Calculated properties

r2SCAN+rVV10 gives the ligand transfer O* + SF4 → O-SF3* + F*, which hands F to a top Mo atom (originally bonded to 6 O) on α-MoO<sub>3</sub> (010), clean surface (1.29 nm² supercell) (remark: the slab may be too thin) a F-Mo distance of the newly formed bond in the product of 1.96 Å and a S-O distance of the newly formed bond in the product of 1.88 Å.